[r²SCAN] SrGaP (Pnma), phosphorus-site chlorine (ClP), 1 in 8: energy of substitution = -0.56 eV
[r²SCAN+D3(BJ)-ATM] Ga4SnSb2Te (I-42m), tellurium-site chlorine (ClTe), 1 in 4 (remark: doubtful): energy of substitution = 0.59 eV
[r²SCAN] B1 YN, yttrium-site cerium (CeY), 1 in 16: energy of substitution = 0.56 eV
[GGA-PBEsol] wurtzite GaP, gallium-site palladium (PdGa), 1 in 18 (remark: doubtful): energy of substitution = 1.71 eV
[r²SCAN+SOC] Zr2MoRh (P4/mmm), W substituting for Mo, 1 in 8 (remark: doubtful: it includes the strain energy of another functional's geometry): energy of substitution = 0.40 eV
[r²SCAN+D3(BJ)] AgCd2AlTe4 (I-42m), tellurium-site phosphorus (PTe), 1 in 16 (remark: doubtful: it includes the strain energy of another functional's geometry): energy of substitution = 1.40 eV
[SG4] ScAu2Zn (Fm-3m), scandium-site yttrium (YSc), 1 in 8: energy of substitution = 0.06 eV
[rMS-RPBEl] TiMoC2 (R-3m), molybdenum-site vanadium, 1 in 7 (remark: doubtful: it includes the strain energy of another functional's geometry): energy of substitution = -1.00 eV